{"compound": "La₈SiP₃Cl₄", "space_group": "R3̄m", "method": "r2SCAN+rVV10", "electronic density of states at the Fermi level N(EF) [per eV per atom]": 0.50}
{"compound": "Li2VF5", "space_group": "C2/c", "method": "r2SCAN+U", "elastic tensor component C44 [GPa]": 31.0, "elastic tensor component C55 [GPa]": 33.4, "elastic tensor component C66 [GPa]": 27.1, "elastic tensor component C15 [GPa]": 5.2, "elastic tensor component C25 [GPa]": 4.2, "elastic tensor component C35 [GPa]": -14.6}
{"compound": "MnNbPdSe₄", "space_group": "Cm", "method": "r²SCAN", "number of 3d electrons per manganese atom in filled states": 5.4, "band center ε_3d − EF of occupied Mn states [eV]": -3.48, "number of 4d electrons per palladium atom in filled states": 9.0, "band center ε_4d − EF of occupied Pd states [eV]": -3.49, "number of 4d electrons per niobium atom in filled states": 4.0, "band center ε_4d − EF of occupied Nb states [eV]": -3.41}
{"compound": "CaCuP₂", "space_group": "Cmcm", "method": "r²SCAN", "formation energy from the elements [eV per atom]": -0.67}